First-principles data

compound & symmetry & system & functional & remark & result \\
\hline
Rb2KTlBr4 & P2/m & - & r²SCAN & without LO-TO splitting & ω$_{max}$(Γ) 118 1/cm \\
Sc$_3$Sb$_2$Se & Immm & -3.6% axial strain along [100] at fixed cross-section & r²SCAN+SOC & - & N(E) within ~0.2 eV of E$_F$ 0.348 states/eV per atom; strain energy per atom 13.30 meV atom⁻¹; uniaxial normal stress (compression negative) -5.184 GPa \\
ZrGaAl & P4/nmm & - & MACE-MPA-0 (machine-learned potential) & - & V/N 17.9 Å³/atom \\
Al$_5$AsSb$_4$ & Imm2 & under an applied pressure of 0.5 GPa & PBEsol & - & min. optical phonon freq. at Γ (imag. as negative) 53.22 1/cm; orientation-averaged phonon thermal conductivity at 300 K 24.72 W/mK; average lattice thermal conductivity of the isotopically pure crystal at 300 K 25.05 W/mK \\